Simulation summary

Compound	Symmetry	System	Theory	Remark	Result
InGeTe3	No. 162	-	r²SCAN+D3(BJ)	doubtful	hole mass (harmonic mean over directions) 0.295 m_e
tetragonal FeSi2	-	(1 1 0) surface plane, 11.4 Å thin film	GGA-PBEsol	-	surface energy 2.0 J/m2
SnGe5	P21/m	(001) surface, 10.1 Å film, hydrogen-capped	HISS	doubtful: this k-mesh is coarse for a metal	electron affinity 4.0 eV
Li2MnTeO6	No. 5	(1 0 0) surface plane, 9.5 Å thin film	GGA-PBEsol	-	ionization energy 6.1 eV
ordered In0.5Al0.5P	No. 122	(1 1 0) surface plane, 4.0 Å thin film	r²SCAN	-	surface energy 0.7 J/m2
Ti4SnBiN2	No. 187	(11-20) surface plane, 8.0 Å thin film	r²SCAN+SOC	-	calculated band gap 0.0 eV
K5AuI4	No. 139	-	r²SCAN+D3(BJ)-ATM+SOC	doubtful	hole mass (harmonic mean over directions) 7.785 m_e
La5CS4	No. 87	(1 1 0) surface plane, 12.9 Å thin film	r²SCAN	-	work function 2.2 eV
Hf3ZrS7Se	Pm	neutral S vacancy (site 1 of 7), 24-atom cell, from the pure elements	rVV10	-	defect formation energy 4.3 eV
La2FeCoSn2N2	P-4m2	-	SOGGA	-	calculated band gap 0.0 eV
Ru2Ni5Ge2Si2	No. 156	aluminum dopant on a nickel site (next to 1 Ge, 3 Ni, 6 Ru and 4 Si), 1 out of 15	r²SCAN	-	density of states within about 0.4 eV of the Fermi level 0.487 states/eV per atom
SrCaGe	P-62m	-	MS0	doubtful: it includes the strain energy of another functional's geometry	energy of formation -0.6 eV/atom
Sr2Cu2SSeF2	No. 99	neutral copper on the selenium site, 32-atom supercell, referenced to the pure elements	WC	doubtful: it includes the strain energy of another functional's geometry	defect formation energy 4.0 eV
VTlF2	No. 166	(11-20) surface plane, 8.2 Å thin film	r²SCAN	-	mean distance to the nearest neighbour 2.328 Å; distance between the film's outermost nuclei 6.464 Å; shortest distance between two atoms 1.994 Å
Hf2SnS2Se4	No. 156	phosphorus dopant on a selenium site (site 2 of 4), 1 out of 16	HSE06+D3(BJ)	doubtful	net spin moment of the cell 0.000 μB; largest spin moment on one atom 0.000 μB
WMo2Ge3Si3	Cm	neutral Mo vacancy (next to 6 Ge and 4 Si), 27-atom cell, from the pure elements	MS1	doubtful: it includes the strain energy of another functional's geometry	defect formation energy 3.0 eV
Sr2Pt3AuGe4	No. 115	neutral missing platinum atom (4-fold site), 30 atoms/cell	GGA-PBEsol	-	density of states within about 0.4 eV of the Fermi level 0.442 states/eV per atom
delafossite CuInO2	R-3m	Pd substituting for Cu, 1 in 7	r²SCAN	-	net spin moment of the cell 1 μB; largest spin moment on one atom 0.538 μB
MnCo2Al	Fm-3m	Be substituting for Co, 1 in 16	r²SCAN	-	density of states within about 0.4 eV of the Fermi level 0.558 states/eV per atom; spin polarisation near the Fermi level 25.85 %; net spin moment of the cell 35.31 μB; largest spin moment on one atom 3.033 μB
Ca4TiN4	No. 2	bismuth dopant on a titanium site, 1 out of 4	optB88-vdW	-	net spin moment of the cell 1 μB; largest spin moment on one atom 0.355 μB
MgTi4N5	No. 71	(0 1 0) surface plane, 4.2 Å thin film	r²SCAN	-	work function 2.6 eV
KNaBeGeCl6	R3	-	GGA-PBEsol	doubtful	hole mass (harmonic mean over directions) 3.754 m_e
Nb6Ni7	R-3m	(10-11) surface, 8.2 Å film	HISS	doubtful: it includes the strain energy of another functional's geometry	surface energy 2.8 J/m2
Pt5Se6Te4	P-1	neutral Pt vacancy (next to 6 Te), 30-atom cell, from the pure elements	rVV10	-	defect formation energy 2.0 eV
YAlO3	No. 74	-	MACE-MPA-0 (machine-learned potential)	-	elastic Debye temperature 603.7 K
IrCuZn6	No. 25	neutral missing copper atom, 32 atoms/cell	HSE	-	density of states within about 0.4 eV of the Fermi level 0.250 states/eV per atom
AuGaS2	No. 166	(11-20) surface plane, 3.6 Å thin film	optPBE-vdW	-	electron affinity 4.1 eV
Sr2Ag6In	No. 164	-	TM	doubtful	density of states within about 0.2 eV of the Fermi level 0.505 states/eV per atom
Ti2TaMo6	No. 12	(1 0 0) surface plane, 7.7 Å thin film	HISS	-	density of states within about 0.2 eV of the Fermi level 0.699 states/eV per atom
YAlCO	No. 166	arsenic dopant on a carbon site, 1 out of 8	HSE	doubtful: it includes the strain energy of another functional's geometry	substitution energy -0.5 eV
Pb4Cd3SnSe8	No. 6	neutral missing lead atom (site 3 of 4), 32-atom supercell, referenced to the pure elements	SevenNet-l3i5 (machine-learned potential)	-	defect formation energy 1.3 eV
ordered Si0.5Ge0.125Sn0.375	No. 25	neutral missing germanium atom, 32-atom supercell, referenced to the pure elements	optB88-vdW	doubtful: it includes the strain energy of another functional's geometry	defect formation energy 1.3 eV